r2SCAN+rVV10 predicts that amorphous Nb88Ti12 oxide (remark: a learned potential made the glass) has an avg. CN of cations of 5.53, an average bond length d_avg of 1.954 Å and a formation energy E_f of -2.88 eV atom⁻¹.

r2SCAN+rVV10 gives a-Nb24.3Ti5O70.7 (remark: a learned potential made the glass) an avg. CN of cations of 5.63, an average bond length d_avg of 1.950 Å and a formation energy E_f of -2.91 eV atom⁻¹.

r2SCAN+rVV10 gives amorphous Nb62Ti20W11Si7 oxide (remark: a learned potential made the glass) an avg. CN of cations of 5.41, an average bond length d_avg of 1.919 Å and a formation energy E_f of -2.83 eV atom⁻¹.

r2SCAN+rVV10 gives a-(Nb0.83Ta0.17)2O5 (remark: a learned potential made the glass) an avg. CN of cations of 5.45, an average bond length d_avg of 1.947 Å and a formation energy E_f of -2.87 eV atom⁻¹.